Simulation summary

According to r2SCAN ΔSCF on r2SCAN+rVV10 geometries, an O atom (bonded to Mo) of intact adsorbed MoO2Cl2 on bare Pd(111) surface (0.95 nm⁻² coverage) (remark: not checked against measurements; at best metastable, as a reacted form is lower) has a core-level O 1s binding-energy shift (relative to O bonded to Mo in gaseous MoO2Cl2, after adding the adsorbate-free surface's work function) of -3.79 eV, an initial-state part of the O 1s shift (relative to O bonded to Mo in gaseous MoO2Cl2, after adding the adsorbate-free surface's work function) of -0.76 eV and a final-state (screening) part of the O 1s shift (relative to O bonded to Mo in gaseous MoO2Cl2, after adding the adsorbate-free surface's work function) of -3.03 eV.

At the HSE06 ΔSCF level, an O atom (bonded to 1 Si at 1.70 Å, 1 Hf at 2.11 Å and 1 Zr at 2.24 Å; 2.4 Å from the defect's centre; 0.4 Å into the orthorhombic Hf0.5Zr0.5O2 from the interface) at an O vacancy with 2 La in place of Zr and Hf beside it (charge 0; 0.8 Å into the orthorhombic Hf0.5Zr0.5O2 from the interface) in a stack of orthorhombic Hf0.5Zr0.5O2(100)/amorphous SiO2 stack (remark: atoms' shifts narrowly missed their lab check; one small model of the interface; the alloy is an ordered stand-in) shows a core-level O 1s binding-energy shift (relative to the same atom without the defect) of 0.43 eV.

At the r2SCAN ΔSCF level, an O atom (neighbours Zn at 1.92 Å (which has 5 O), Zn at 1.94 Å (4 O), In at 2.15 Å (4 O); 3.05 Å from the defect) at an O vacancy holding one H (charge +1; as H on metal; the missing O was bonded to 3 In; nearest metals In at 1.7 Å, In at 2.0 Å, In at 3.3 Å, Zn at 3.5 Å and In at 3.6 Å) in amorphous indium-zinc oxide (2:1 In:Zn) (remark: not checked against measurements; a learned potential made the glass; includes a lasting rearrangement of the glass; without the cell's charged background, about 0.2 eV higher per unit of positive charge) shows a core-level O 1s binding-energy shift (relative to its element's mean in the defect-free film) of -0.55 eV.

At the r2SCAN ΔSCF on r2SCAN+rVV10 geometries level, an O atom (bonded to C, and to Ta of the surface) of intact adsorbed acetone on clean (100) facet of the cubic polymorph of TaN (distorted structure) (0.65 nm⁻² coverage) (remark: not checked against measurements; the thin slab distorts; the surface is metastable, as it has a lower form; the slab is probably too thin, so it may be 0.4 eV off) shows a core-level O 1s binding-energy shift (relative to O bonded to C in gaseous acetone, after adding the adsorbate-free surface's work function) of -3.84 eV, an initial-state part of the O 1s shift (relative to O bonded to C in gaseous acetone, after adding the adsorbate-free surface's work function) of -0.21 eV and a final-state (screening) part of the O 1s shift (relative to O bonded to C in gaseous acetone, after adding the adsorbate-free surface's work function) of -3.63 eV.

According to PBEsol ΔSCF on r2SCAN+rVV10 geometries, an O atom (in C2H3O2; bonded to C; accepting an H bond from N) of reacted acetic acid (split into C2H3O2 (on Si) and H (on N)) on amorphous Si3N4 with 4.3 F and 4.3 NH per nm² (coverage 0.86 per nm²) (remark: not checked against measurements; one small patch, and a learned potential made the glass; the surface is metastable, as it has a lower form; other products may be lower) has a core-level O 1s binding-energy shift (relative to O bonded to C in gaseous AcOH) of -1.14 eV.

At the PBEsol ΔSCF on HSE06 geometries level, an O atom (bonded to 2 Si at 1.66 Å with an angle of 162°; 3.0 Å from the defect's centre; 2.7 Å into the amorphous SiO2 from the SiO2/HfO2 interface nearest the channel's lower face) at a Si dangling bond (backed by two Ge and one Si) with added OH (charge 0; 0.3 Å into the amorphous SiO2 from the Si0.75Ge0.25/SiO2 interface at the channel's lower face) in a stack of HfO2/SiO2 on strained Si0.75Ge0.25(001) lattice-matched in plane to Si (remark: atoms' shifts narrowly missed their lab check; one small model of the interface; the alloy is an ordered stand-in) shows a core-level O 1s binding-energy shift (relative to the mean line inside the amorphous SiO2 on the channel's upper face without the defect) of 0.30 eV, an initial-state part of the O 1s shift (relative to the mean line inside the amorphous SiO2 on the channel's upper face without the defect) of 0.53 eV and a final-state (screening) part of the O 1s shift (relative to the mean line inside the amorphous SiO2 on the channel's upper face without the defect) of -0.23 eV.

At the HSE06 ΔSCF on r2SCAN geometries level, an In–Hf defect pair (In_Ga–Hf_Ga) in beta-Ga2O3 (C2/m) (charge +1, on the Ga site with 6 O at 1.94 to 2.07 Å, atom: O with 2 Ga at 1.88 to 2.12 Å, 1 Hf at 2.15 Å and 1 In at 2.19 Å, 2.1 Å from the defect) (remark: such values missed their lab check) shows a core-level O 1s binding-energy shift (relative to the same site in the perfect crystal) of 0.44 eV and a core-level O 1s binding-energy shift (relative to the mean over O's sites in the perfect crystal) of 0.55 eV.

At the r2SCAN ΔSCF level, a Mg–C defect pair (Mg_Zr–C_O) in baddeleyite (ZrO2) (charge -2, on the O site with 3 Zr at 2.05 to 2.16 Å, atom: O with 2 Zr at 2.01 to 2.14 Å and 1 Mg at 2.06 Å, 2.1 Å from the defect) (remark: such values missed their lab check) shows a core-level O 1s binding-energy shift (relative to the same site in the perfect crystal) of -0.74 eV, a core-level O 1s binding-energy shift (relative to the mean over O's sites in the perfect crystal) of -0.97 eV, an initial-state part of the O 1s shift (relative to the same site in the perfect crystal) of -0.75 eV and a final-state (screening) part of the O 1s shift (relative to the same site in the perfect crystal) of 0.01 eV.

According to r2SCAN ΔSCF, an O atom (of a hydroxyl; neighbours Zn at 1.96 Å (which has 3 O), In at 2.12 Å (6 O); H at 0.984 Å; 0.98 Å from the defect) at interstitial H (charge -1; as a hydroxyl; nearest metals Zn at 2.3 Å, Zn at 2.3 Å, Zn at 2.6 Å, Zn at 2.7 Å and In at 2.8 Å) in amorphous In-Ga-Zn-O (In:Ga:Zn = 1:3:6) (remark: a learned potential made the glass; metals trap two of the electrons, and in HSE06 such forms are almost never as stable as charge +1; without the cell's charged background, about 0.2 eV higher per unit of positive charge) has a core-level O 1s binding-energy shift (relative to its element's mean in the defect-free film) of 0.36 eV.

At the HSE06 ΔSCF on r2SCAN geometries level, an Y–Si defect pair (Y_La–Si_La) in A-La2O3 (charge +1, atom: O with 1 Si at 1.68 Å, 1 Y at 2.28 Å and 2 La at 2.46 to 2.47 Å, 1.7 Å from the defect) (remark: such values missed their lab check) shows a core-level O 1s binding-energy shift (relative to the same site in the perfect crystal) of 1.52 eV and a core-level O 1s binding-energy shift (relative to the mean over O's sites in the perfect crystal) of 1.65 eV.

At the PBEsol ΔSCF on HSE06 geometries level, an O atom (bonded to 1 Al at 1.77 Å and 2 Hf at 2.03 to 2.17 Å; 0.2 Å into the amorphous Al2O3 from the interface) in a stack of amorphous Al2O3 with an amorphous HfO2 overlayer (remark: atoms' shifts narrowly missed their lab check; one small model of the interface) shows a core-level O 1s binding-energy shift (relative to the mean line inside the amorphous Al2O3) of -0.62 eV, an initial-state part of the O 1s shift (relative to the mean line inside the amorphous Al2O3) of -0.06 eV and a final-state (screening) part of the O 1s shift (relative to the mean line inside the amorphous Al2O3) of -0.56 eV.

According to r2SCAN ΔSCF on HSE06 geometries, an O atom (bonded to 1 W at 1.81 Å, 1 Ga at 1.91 Å and 1 In at 2.34 Å; bonded to the added W; 6.3 Å into the amorphous InGaZnO4 from the other interface) at W on Ga's site with added H (charge +4; 6.8 Å into the amorphous InGaZnO4 from the interface) in a stack of amorphous InGaZnO4 with an amorphous SiO2 overlayer (remark: atoms' shifts narrowly missed their lab check; one small model of the interface; includes a wider rearrangement of the stack; an unsure alignment) has a core-level O 1s binding-energy shift (relative to the same atom without the defect) of 1.95 eV.

According to HSE06 ΔSCF on r2SCAN geometries, an O atom (neighbours Ga at 1.96 Å (which has 5 O), In at 2.22 Å (4 O), In at 2.25 Å (6 O), In at 2.27 Å (5 O); 2.55 Å from the defect) at an O vacancy holding one H (charge -1; as H on metal; the missing O was bonded to 3 In and 1 Ga; nearest metals In at 2.1 Å, In at 2.2 Å, Ga at 2.5 Å, In at 2.7 Å and In at 3.6 Å) in amorphous In-Ga oxide (In:Ga = 3:1) (remark: not checked against measurements; a learned potential made the glass; it may ionize in a larger cell; metals trap two of the electrons, and in HSE06 such forms are almost never as stable as charge +1; without the cell's charged background, about 0.2 eV higher per unit of positive charge) has a core-level O 1s binding-energy shift (relative to its element's mean in the defect-free film) of 0.42 eV.

At the r2SCAN ΔSCF on HSE06 geometries level, an O atom (bonded to 2 Si at 1.59 to 1.60 Å with an angle of 168°; 4.0 Å from the defect's centre; 2.9 Å into the amorphous SiO2 from the interface) at a Si dangling bond (backed by three Si, a model of the Pb1 centre) with added F (charge 0; at the interface) in a stack of nitrided SiO2/Si(001) (remark: atoms' shifts narrowly missed their lab check; one small model of the interface) shows a core-level O 1s binding-energy shift (relative to the mean line inside the amorphous SiO2 without the defect) of 0.17 eV.

At the PBEsol ΔSCF on r2SCAN+rVV10 geometries level, an O atom (bonded to Ru; one of 2 alike) of intact adsorbed RuO4 on chlorinated rutile TiO2(110), with 2.6 terminal Cl and 2.6 bridging Cl per nm² (0.87 nm⁻² coverage) (remark: not checked against measurements; less sure, as electrons probably drifted into a level that the hole pulls down) shows a core-level O 1s binding-energy shift (relative to O bonded to Ru in gaseous RuO4) of -1.46 eV.

According to LAK ΔSCF on r2SCAN geometries, an O atom (neighbours Ga at 1.80 Å (which has 4 O), Ga at 1.85 Å (3 O), Zn at 1.92 Å (4 O); 2.8 Å from the defect) at an O vacancy holding one H (charge -1; as H on metal; the missing O was bonded to 3 Ga; nearest metals Ga at 1.6 Å, Ga at 1.7 Å, Ga at 2.2 Å, Zn at 3.3 Å and Ga at 3.5 Å) in amorphous gallium-zinc oxide (2:1 Ga:Zn) (remark: not checked against measurements; a learned potential made the glass; metals trap two of the electrons; without the cell's charged background, about 0.2 eV higher per unit of positive charge) has a core-level O 1s binding-energy shift (relative to its element's mean in the defect-free film) of -0.51 eV.

At the LAK ΔSCF on r2SCAN geometries level, an O atom (neighbours Zn at 1.87 Å (which has 3 O), Zn at 2.02 Å (4 O), Zn at 2.08 Å (4 O), In at 2.26 Å (5 O); 1.49 Å from the defect) at an O vacancy (charge +2; the missing O was bonded to 1 In and 3 Zn; nearest metals Zn at 2.1 Å, Zn at 2.1 Å, In at 2.5 Å, Zn at 2.8 Å and In at 3.3 Å) in amorphous indium-zinc oxide (1:3 In:Zn) (remark: not checked against measurements; a learned potential made the glass; without the cell's charged background, about 0.2 eV higher per unit of positive charge) shows a core-level O 1s binding-energy shift (relative to its element's mean in the defect-free film) of 1.09 eV.

At the r2SCAN ΔSCF level, Zr on Y's site next to interstitial O in cubic Y2O3 (Ia-3) (charge -1, on the Y site with 6 O at 2.25 to 2.33 Å, atom: O with 1 Zr at 2.06 Å, 3 Y at 2.26 to 2.29 Å and 4 O at 2.51 to 2.65 Å, part of the defect) (remark: such values missed their lab check) shows a core-level O 1s binding-energy shift (relative to the perfect crystal) of -0.73 eV, an initial-state part of the O 1s shift (relative to the perfect crystal) of -0.74 eV and a final-state (screening) part of the O 1s shift (relative to the perfect crystal) of 0.01 eV.

At the LAK ΔSCF on r2SCAN geometries level, the O atom (of those within 4 Å) whose 1s level changes most at an O vacancy holding one H (charge +1) in amorphous gallium-zinc oxide (1:2 Ga:Zn) (remark: not checked against measurements; a learned potential made the glass; without the cell's charged background, about 0.2 eV higher per unit of positive charge; some sites include a lasting rearrangement of the glass) shows a core-level O 1s binding-energy shift (relative to its element's mean in the defect-free film, mean over 21 sites) of 0.20 eV, a core-level O 1s binding-energy shift (relative to its element's mean in the defect-free film, lowest of 21 sites) of -0.63 eV, a core-level O 1s binding-energy shift (relative to its element's mean in the defect-free film, highest of 21 sites) of 0.94 eV, a core-level O 1s binding-energy shift (relative to its element's mean in the defect-free film, mean over the 5 sites where it's bonded to 1 Ga and 2 Zn) of -0.02 eV and a core-level O 1s binding-energy shift (relative to its element's mean in the defect-free film, mean over the 10 sites where it's bonded to 1 Ga and 3 Zn) of 0.22 eV.

According to HSE06 ΔSCF on r2SCAN geometries, the O atom (of those within 4 Å) whose 1s level changes most at an O vacancy holding one H (charge +1) in amorphous In-Ga-Zn-O (In:Ga:Zn = 1:3:2) (remark: not checked against measurements; a learned potential made the glass; without the cell's charged background, about 0.2 eV higher per unit of positive charge; some sites include a lasting rearrangement of the glass) has a core-level O 1s binding-energy shift (relative to its element's mean in the defect-free film, mean over the 3 sites where it's bonded to 1 In, 2 Ga and 1 Zn) of 0.46 eV.

At the r2SCAN ΔSCF on HSE06 geometries level, an O atom (bonded to 1 Al at 1.86 Å and 2 Ge at 1.91 to 1.93 Å; 4.2 Å from the defect's centre; 0.6 Å into the amorphous Al2O3 from the interface) at a Ge dangling bond (backed by three Ge) with N in place of the Ge (charge -2; 1.2 Å into the Ge from the interface) in a stack of Al2O3 film on the Ge(001) substrate (remark: atoms' shifts narrowly missed their lab check; one small model of the interface) shows a core-level O 1s binding-energy shift (relative to the same atom without the defect) of -0.39 eV.

According to r2SCAN ΔSCF on HSE06 geometries, an O atom (bonded to 1 Si at 1.61 Å and 1 Ga at 1.83 Å with an angle of 155°; 3.0 Å from the defect's centre; 1.0 Å into the amorphous SiO2 from the interface at the Ga face (0001) of GaN) at a Ga dangling bond (backed by three N) with added Cl (charge 0; 0.1 Å into the amorphous SiO2 from the interface at the Ga face (0001) of GaN) in a stack of SiO2/GaN system (polar GaN orientations) (remark: atoms' shifts narrowly missed their lab check; one small model of the interface) has a core-level O 1s binding-energy shift (relative to the same atom without the defect) of -0.05 eV.

At the r2SCAN ΔSCF on r2SCAN+rVV10 geometries level, an O atom (bonded to H and C, and to Pt of the surface) of intact adsorbed MeOH on bare Pt(111) surface (0.94 nm⁻² coverage) (remark: not checked against measurements) shows a core-level O 1s binding-energy shift (relative to O bonded to H and C in gaseous MeOH, after adding the adsorbate-free surface's work function) of -0.80 eV, an initial-state part of the O 1s shift (relative to O bonded to H and C in gaseous MeOH, after adding the adsorbate-free surface's work function) of 2.73 eV and a final-state (screening) part of the O 1s shift (relative to O bonded to H and C in gaseous MeOH, after adding the adsorbate-free surface's work function) of -3.53 eV.

At the PBEsol ΔSCF on r2SCAN geometries level, a H–Ca defect pair (H_i–Ca_Hf) in monoclinic HfO2 (P21/c) (charge -1, atom: O with 3 Hf at 2.09 to 2.20 Å and 1 Ca at 2.29 Å, 2.3 Å from the defect) (remark: such values missed their lab check) shows a core-level O 1s binding-energy shift (relative to the same site in the perfect crystal) of -0.62 eV and a core-level O 1s binding-energy shift (relative to the mean over O's sites in the perfect crystal) of -0.39 eV.

According to HSE06 ΔSCF, an O atom (bonded to 2 Al at 1.70 to 1.71 Å with an angle of 137°; 6.1 Å from the defect's centre; 3.6 Å into the amorphous Al2O3 from the other interface) at an O vacancy (charge 0; 6.7 Å into the amorphous Al2O3 from the interface) in a stack of Al2O3 film on the Si(001) substrate (remark: atoms' shifts narrowly missed their lab check; one small model of the interface; includes a wider rearrangement of the stack) has a core-level O 1s binding-energy shift (relative to the same atom without the defect) of -0.14 eV.

At the r2SCAN ΔSCF level, an O atom (neighbours Ga at 1.89 Å (which has 4 O), Zn at 2.01 Å (4 O), Zn at 2.02 Å (4 O), Zn at 2.20 Å (4 O); 2.74 Å from the defect) at an O vacancy holding two H (charge 0; as two H on metals; the missing O was bonded to 1 In, 1 Ga and 2 Zn; nearest metals In at 2.1 Å, Zn at 2.1 Å, Zn at 2.1 Å, Ga at 2.5 Å and Zn at 3.4 Å) in amorphous In-Ga-Zn-O (In:Ga:Zn = 1:1:2) (remark: not checked against measurements; a learned potential made the glass) shows a core-level O 1s binding-energy shift (relative to its element's mean in the defect-free film) of 0.18 eV.

According to r2SCAN ΔSCF, a hydroxyl's O at interstitial H (charge -1; with two electrons trapped on metals) in a-InGaZnO4 (cooling rate 270 K/ps) (remark: a learned potential made the glass; without the cell's charged background, about 0.2 eV higher per unit of positive charge; some sites may ionize in a larger cell; some sites aren't minima in HSE06; most sites include a lasting rearrangement of the glass; most sites are probably less stable than at charge +1) has a core-level O 1s binding-energy shift (relative to its element's mean in the defect-free film, mean over the 5 sites where it's bonded to 1 In and 2 Zn) of 1.25 eV.

At the r2SCAN ΔSCF level, an O atom (neighbours Ga at 1.86 Å (which has 4 O), In at 2.12 Å (5 O), In at 2.14 Å (5 O); 2.19 Å from the defect) at an O vacancy (charge +2; the missing O was bonded to 1 In and 2 Ga; nearest metals Ga at 1.8 Å, Ga at 2.3 Å, In at 2.5 Å, In at 3.1 Å and In at 3.4 Å) in amorphous In-Ga oxide (In:Ga = 1:1) (remark: not checked against measurements; a learned potential made the glass; without the cell's charged background, about 0.2 eV higher per unit of positive charge) shows a core-level O 1s binding-energy shift (relative to its element's mean in the defect-free film) of 0.41 eV.

At the HSE06 ΔSCF on r2SCAN geometries level, an O atom (neighbours Ga at 1.84 Å (which has 4 O), Ga at 1.96 Å (5 O), In at 2.11 Å (5 O)) in amorphous In-Ga-Zn-O (In:Ga:Zn = 1:4:1) (quenched sample no. 3, free of defects) (remark: not checked against measurements; a learned potential made the glass) shows a core-level O 1s binding-energy shift (relative to its element's mean in the defect-free film) of -0.37 eV.

At the r2SCAN ΔSCF on HSE06 geometries level, an O atom (bonded to 1 H at 0.99 Å and 2 Al at 1.77 to 1.99 Å; bonded to the added H; 4.1 Å into the amorphous Al2O3 from the interface) at an O vacancy with added H (charge +3; 3.4 Å into the amorphous Al2O3 from the interface) in a stack of amorphous Al2O3 on amorphous InGaZnO4 (remark: atoms' shifts narrowly missed their lab check; one small model of the interface; includes a wider rearrangement of the stack; atoms move off their sites; the passivant doesn't stay bonded at the defect) shows a core-level O 1s binding-energy shift (relative to the mean line inside the amorphous Al2O3 without the defect) of 1.50 eV.

At the PBEsol ΔSCF on r2SCAN geometries level, Re on the Mg site (Re_Mg) in B1 MgO (charge -1, atom: O with 5 Mg at 1.98 to 2.08 Å and 1 Re at 2.26 Å, 2.3 Å from the defect) (remark: such values missed their lab check) shows a core-level O 1s binding-energy shift (relative to the perfect crystal) of -0.51 eV.

According to r2SCAN ΔSCF on HSE06 geometries, an O atom (bonded to 3 Al at 1.83 Å; 2.5 Å from the defect's centre; 5.0 Å into the amorphous Al2O3 from the interface) at an O vacancy with added N (charge -1; 5.3 Å into the amorphous Al2O3 from the interface) in a stack of amorphous InGaZn4O7 with an amorphous Al2O3 overlayer (remark: atoms' shifts narrowly missed their lab check; one small model of the interface) has a core-level O 1s binding-energy shift (relative to the same atom without the defect) of -1.21 eV.